Calculated properties

| compound | space group | theory | result |
|---|---|---|---|
| ordered TiTaS0.5Se3.5 | P3m1 | r2SCAN+D3(BJ) | mass density 6.697 g/cm³; average nearest-neighbor distance ⟨dNN⟩ 2.546 Å; length of lattice vector a 3.493 Å; lattice constant c 24.46 Å; mean distance between the titanium site and the 6 closest atoms 2.537 Å |
| Sr2Pd3CdBi4 | P-4m2 | r²SCAN | mass density 8.997 g/cm³; average nearest-neighbor distance ⟨dNN⟩ 2.946 Å; length of lattice vector a 4.776 Å; lattice constant c 11.67 Å; mean distance between the cadmium site and the 4 closest atoms 2.908 Å |